Calculated properties

HSE12s predicts that a freestanding sheet of Hf3S4SeTe (Cm) (1-layer) has a calculated band gap of 0.72 eV. PBEsol gives a hafnium dopant on a plutonium site (Hf_Pu) in Ru3PuC (Pm-3m) (doped with 25% hafnium) (remark: doubtful) a density of states within about 0.4 eV of the Fermi level of 1.383 states/eV per atom, a net spin moment of the cell of 11.71 μB and a largest spin moment on one atom of 4.240 μB. PBEsol gives the (11-20) surface of InZnPS (R3m) (film thickness 8.0 Å) a surface energy of 0.53 J/m2. LAK gives the (001) surface of K2MgH4 (I4/mmm) (13.4 Å film) an ionization energy of 3.91 eV. r2SCAN+SOC predicts that a zinc dopant on a palladium site (Zn_Pd) in PdRh2 (P-3m1) (1 of 9 replaced) has a substitution energy of -1.20 eV. LDA gives Ni4Ca3Si4N3 (I4/mmm) a density of states within about 0.4 eV of the Fermi level of 0.276 states/eV per atom. r2SCAN+rVV10 gives CoMn2S6 (C2/m) a mean distance from S to its 3 nearest neighbours of 2.301 Å. HSE06+D3 predicts that TaSe2H (R3m) has a calculated smallest direct gap of 2.765 eV. r2SCAN+D3(BJ) gives Mo3TaSe8 (Pmm2) a lattice constant a of 3.342 Å, a lattice constant b of 12.89 Å and a lattice constant c of 5.794 Å. r2SCAN predicts that the (101) surface of AgNiZr4 (P4/mcc) (film thickness 4.1 Å) has a density of states within about 0.2 eV of the Fermi level of 1.255 states/eV per atom. PET-OMat-S (machine-learned potential) predicts that GaHgCdCuSe4 (C2) has an energy of mixing from CuHg2GaSe4 and CuCd2GaSe4 in the I-42m structure of 1.076 meV/atom. PBEsol predicts that the (11-20) surface of AlAuNb (P-6m2) (film thickness 8.7 Å) has a density of states within about 0.2 eV of the Fermi level of 0.580 states/eV per atom. r2SCAN gives B substituting for Si (6-fold site) in BaSi4O9 (P-6c2) (1 in 8) a mean distance from the doped site to its 6 nearest neighbours of 1.902 Å and a change in volume per atom of 1.954 %. vdW-DF3-opt2 gives the (110) surface of InPd2Zr (P4/mmm) (film thickness 9.6 Å) a work function of 4.29 eV. PBEsol predicts that the (11-20) surface of PdPt2Co (R-3m) (film thickness 5.4 Å) has a net moment of 0.77 μB/atom. rev-vdW-DF2 gives the neutral oxygen interstitial (O_i) in Pd8Pt (I4/mmm) (Pd-rich case, periodic cell with 27 atoms) (remark: doubtful: it includes the strain energy of another functional's geometry) a defect formation energy of 1.00 eV. RS-DDH predicts that 4H-SiC (P63mc) has a calculated widest gap near the Fermi level of 3.256 eV and a calculated gap between filled and empty levels of 3.256 eV. Experimentally, it has a band gap of 3.3 eV (4H). r2SCAN predicts that TaNbNi2Si2 (Pmn21) has a bulk modulus of 230 GPa. BLYP predicts that the (100) surface of Al2CuPd6 (Fmmm) (film thickness 4.0 Å) has a work function of 4.57 eV. r2SCAN predicts that GaIn2BSb4 (Pm) has a density of 5.702 g/cm³, a mean distance to the nearest neighbour of 2.533 Å, a mean distance from B to its 4 nearest neighbours of 2.423 Å and a mean distance from Ga to its 4 nearest neighbours of 2.721 Å. HSE06 gives the (10-10) surface of NiGaF6 (R-3) (4.2 Å film) a calculated band gap of 3.39 eV. HSE12s gives PdRh3Ba2Sb4 (C222) a density of states within about 0.4 eV of the Fermi level of 0.428 states/eV per atom. BEEF-vdW gives Zr2Ni2Si3 (P21/m) a density of states within about 0.4 eV of the Fermi level of 0.476 states/eV per atom. HSE06 predicts that the (11-20) surface of AlGaPd2Mg4 (P-6m2) (film thickness 8.8 Å) (remark: doubtful: it includes the strain energy of another functional's geometry) has a surface energy of 1.17 J/m2.